Computed values

| Compound | Space group | Theory | Volume [Å³ per atom] |
|---|---|---|---|
| Sr2PtTiO6 | I4/m | DFT-HSE06 | 11.9 |
| HoMo6Se8 | R-3 | DFT-r2SCAN | 20.5 |
| CuMg2InSe4 | Cm, monoclinic | DFT-r2SCAN | 25.5 |
| Ta4Nb5W2 | P-1, triclinic | DFT-r2SCAN | 17.6 |
| Na4CdP2 | R-3m, rhombohedral | DFT-r2SCAN | 26.3 |
| o-thulium manganite | - | r2SCAN+U | 11.0 |
| K2Tc3S6 | C2/c, monoclinic | r2SCAN+rVV10 | 21.3 |
| LaFeAl4 | Pmma, orthorhombic | DFT-r2SCAN | 18.5 |